Calculated properties

According to r2SCAN+rVV10, a neutral missing Se atom (site 3 of 7) in Sn₂Pt₃S₃Se₇ (P3m1) (45-atom supercell) has a density of states N(E) averaged over approximately EF ± 0.4 eV of 0.125 states/eV per atom.